First-principles data

| Crystal | Case | Functional | Remark | Initial-state O 1s core-level binding energy shift relative to the O average in the defect-free film [eV] |
|---|---|---|---|---|
| underdense amorphous InGaZnO4 of density 5.24 g/cm³ | O atom (neighbours Ga at 1.83 Å (which has 4 O), In at 2.09 Å (5 O), In at 2.19 Å (5 O)), non-defective cell, melt-quench realization 4 | r²SCAN | not checked against measurements; a learned potential made the glass | 0.01 |